First-principles data

CoMo3Fe3 (No. 107); EAM (force field); ΔH_mix relative to Fe6Co (I4/mmm) and Mo6Co (I4/mmm): -61.41 meV/atom